DFT results

Formula & Space group & Case & Theory & Result \\
\hline
K2Cu2SiC3 & I4mm & - & PBEsol0 & theoretical band gap 2.52 eV \\
Zr$_{5}$Ru$_{4}$Ni & P4/mmm & (110)-oriented surface, d$_{slab}$ = 6.8 Å & DFT-LDA & mean density of states in a window of roughly ±0.2 eV centred on E$_{F}$ 0.778 states/eV per atom \\